{"formula": "GaAl2As3", "sg": "P3m1", "case": "-1% biaxial strain in the (10-10) plane", "xc": "r2SCAN meta-GGA", "unit-cell parameter c [angstrom]": 9.725, "D_calc [g/cc]": 4.283, "⟨d_NN⟩ [angstrom]": 2.440, "d_min(As–first shell) [angstrom]": 2.438, "longest As–X distance (X = first-shell neighbor) [angstrom]": 2.457, "lattice strain Δd/d_0 of the (10-10) planes [%]": 0.619}
{"formula": "MgSiSe3", "sg": "R-3, No. 148", "xc": "MS-PBEl", "calculated minimum direct band gap [eV]": 1.532}
{"formula": "antifluorite Mg2C", "case": "+2.25% biaxial strain in (110), no Poisson relaxation", "xc": "r2SCAN meta-GGA", "static dielectric constant κ": 16.8}
{"formula": "AlBP2", "sg": "P3m1, No. 156", "case": "uniaxial [1-100] strain of +1.5%, laterally clamped", "xc": "WC", "calculated energy gap [eV]": 0.41}
{"formula": "Ag2AlBO4", "sg": "I-4, No. 82", "xc": "SevenNet-0 (machine-learned potential)", "formation energy from the elements [eV atom⁻¹]": -1.70}
{"formula": "ScTi5W2Zn4", "sg": "I4/mmm, No. 139", "xc": "GGA-PBEsol", "formation energy from the elements [eV atom⁻¹]": -0.19}
{"formula": "Mg2YPd2", "sg": "I4/mmm, No. 139", "xc": "HISS", "density of states within about 0.2 eV of the Fermi energy [states/eV per atom]": 0.423}
{"formula": "BaSrZnAg", "sg": "F-43m, No. 216", "xc": "HSE06 hybrid DFT", "formation energy from the elements [eV atom⁻¹]": -0.17}